Simulation summary

[HSE06] hexagonal HfZrAsP(11-20) [P-6m2, hexagonal], 3.7 Å film: work function = 4.61 eV